DFT results

A two-dimensional (2D) nanosheet of HfSe<sub>2</sub> (parallel-stacked bilayer, Se on top of Se) was studied in HSE06+D3(BJ)-ATM, where its electron affinity equals 4.92 eV.
A sheet of WTe2 (two layers, turned 180°, Te over a hollow) was studied in r2SCAN+rVV10, where its binding energy of the two layers equals 0.290 J/m².